Calculated properties

r2SCAN-D4//ωB97X-D3(BJ) predicts that the reactant complex for gas-phase abstraction from Al(CH₃)₃ by atomic hydrogen to give Al(CH₂)(CH₃)₂ and H₂ (total electron spin 1/2) (remark: not checked against measurements) has a H(298 K) − ΣH(free reactants, 298 K) of -49.2 kJ/mol.
PBE0-D3(BJ)//ωB97X-D3(BJ) predicts that the reactant complex of the gas-phase abstraction Rh(Me-amd)(CO)2 + OH → Rh(CH3NC(CH2)NCH3)(CO)2 + H2O (doublet; Me-amd: N,N'-dimethylacetamidinate) (remark: not checked against measurements) has a H(298 K) − ΣH(free reactants, 298 K) of -103.2 kJ/mol.